Computed values

With DFT (PBE), we obtain for BaPbHf2O6 [P4/mmm] a lowest ω_opt(Γ) (< 0 if imaginary) of -70.18 cm-1. Calculations on HgIn2S4 [P-42m] with DFT (PBE) yield a lowest ω_opt(Γ) (< 0 if imaginary) of 42.10 cm-1. Calculations on InSc2AlN4 [P-4m2] with MACE-MPA-0 (machine-learned potential) yield a lowest ω_opt(Γ) (< 0 if imaginary) of 96.83 cm-1. With SevenNet-l3i5 (machine-learned potential), we obtain for Pb2TiNbO6 [P4/mmm] a lowest ω_opt(Γ) (< 0 if imaginary) of -39.23 cm-1. With PET-OMat-S (machine-learned potential), we obtain for GaB2As3 [Imm2] (-0.5% equibiaxial strain in (001)) a lowest ω_opt(Γ) (< 0 if imaginary) of 103.6 cm-1. Calculations on TiO2 [P3221] (+0.8% equibiaxial strain in (0001)) with DFT (PBE) yield a lowest ω_opt(Γ) (< 0 if imaginary) of 34.59 cm-1. Calculations on Ge [Ia-3] (at 4 GPa) with GFN1-xTB (tight binding) yield a lowest ω_opt(Γ) (< 0 if imaginary) of 69.21 cm-1. Calculations on NiAs-type NiS (+1% equibiaxial strain in (0001)) with DFT (PBEsol) yield a lowest ω_opt(Γ) (< 0 if imaginary) of 78.30 cm-1. Calculations on HfSi [Cmmm] with DFT (PBE) yield a lowest ω_opt(Γ) (< 0 if imaginary) of 87.54 cm-1. With PET-OMat-S (machine-learned potential), we obtain for SnGeN2 [R3m] a lowest ω_opt(Γ) (< 0 if imaginary) of 87.56 cm-1. With SevenNet-0 (machine-learned potential), we obtain for Cu3TeS3Cl [R3m] (-1.6% equibiaxial strain in (0001)) a lowest ω_opt(Γ) (< 0 if imaginary) of 46.53 cm-1. With PBE+D3(BJ), we obtain for ZrNBr [Pmmn] a lowest ω_opt(Γ) (< 0 if imaginary) of 53.94 cm-1, a direction-averaged optical dielectric constant of 5.796 and a long-wavelength index of refraction (isotropic average) of 2.408. Calculations on Sc5InN6 [Cmmm] with SevenNet-l3i5 (machine-learned potential) yield a lowest ω_opt(Γ) (< 0 if imaginary) of 146.0 cm-1. With SevenNet-l3i5 (machine-learned potential), we obtain for BaPbZrNbO6 [Pmm2] a lowest ω_opt(Γ) (< 0 if imaginary) of -65.75 cm-1. Calculations on HfZrO4 [P-4m2] (cell parameters taken from HfGeO4) with DFT (PBE) yield a lowest ω_opt(Γ) (< 0 if imaginary) of 102.0 cm-1, a direction-averaged optical dielectric constant of 5.207, a long-wavelength index of refraction (isotropic average) of 2.282 and a birefringence (n_e − n_o) of -0.048. Calculations on Hg2STe [P3m1] with PET-OMat-S (machine-learned potential) yield a lowest ω_opt(Γ) (< 0 if imaginary) of 18.40 cm-1. With MACE-MPA-0 (machine-learned potential), we obtain for C15 YIr2 [Fd-3m] ((001) biaxial strain, ε_∥ = -1.5%, ε_⊥ = 0) a lowest ω_opt(Γ) (< 0 if imaginary) of 77.97 cm-1. Calculations on Al4TeSeS2 [P3m1] with PBE+D3(BJ) yield a lowest ω_opt(Γ) (< 0 if imaginary) of 24.02 cm-1. With DFT (PBEsol), we obtain for B2NP [R3m] a lowest ω_opt(Γ) (< 0 if imaginary) of 289.8 cm-1. With SevenNet-l3i5 (machine-learned potential), we obtain for Pt2Ni2Ga3Al3 [Pm] a lowest ω_opt(Γ) (< 0 if imaginary) of 63.67 cm-1. With PET-OMat-S (machine-learned potential), we obtain for Hf6ReGa2 [P-62m] a lowest ω_opt(Γ) (< 0 if imaginary) of 54.22 cm-1. With MACE-MPA-0 (machine-learned potential), we obtain for TaCrP2 [P3m1] a lowest ω_opt(Γ) (< 0 if imaginary) of -43.99 cm-1. With WC, we obtain for rutile HfO2 [P42/mnm] a lowest ω_opt(Γ) (< 0 if imaginary) of 94.69 cm-1. Calculations on LiBiSe3 [R-3c] with DFT (PBE) yield a lowest ω_opt(Γ) (< 0 if imaginary) of -78.83 cm-1. Calculations on S [P3221] with r2SCAN meta-GGA (remark: doubtful: it relaxed to a cell whose proportions differ from the given one's by over 8%) yield a lowest ω_opt(Γ) (< 0 if imaginary) of 92.95 cm-1. Calculations on InGaAlP3 [Imm2] with PET-OMAD-S (machine-learned potential) yield a lowest ω_opt(Γ) (< 0 if imaginary) of 67.72 cm-1. With MACE-MPA-0 (machine-learned potential), we obtain for Y2RhZn [P4/mmm] (+3% biaxial strain in the (001) plane, other dimensions held) a lowest ω_opt(Γ) (< 0 if imaginary) of 62.26 cm-1. Calculations on Sr2TiSnO6 [P4/mmm] (3 GPa) with rigid-ion Morse (force field) yield a lowest ω_opt(Γ) (< 0 if imaginary) of -25.31 cm-1. Calculations on a sheet of ZrS2 (uniaxially strained by -1.5% along a shortest lattice vector) with DFT-LDA yield a lowest ω_opt(Γ) (< 0 if imaginary) of 165.4 cm-1. With SevenNet-l3i5 (machine-learned potential), we obtain for GdZnPb [P63/mmc] (remark: doubtful: it relaxed to a cell whose proportions differ from the given one's by over 8%) a lowest ω_opt(Γ) (< 0 if imaginary) of -89.99 cm-1. With PET-OMat-S (machine-learned potential), we obtain for AgAuSn2 [P-3m1] a lowest ω_opt(Γ) (< 0 if imaginary) of 53.12 cm-1. With DFT (PBEsol), we obtain for CuZnS2 [P-4m2] a lowest ω_opt(Γ) (< 0 if imaginary) of 93.44 cm-1.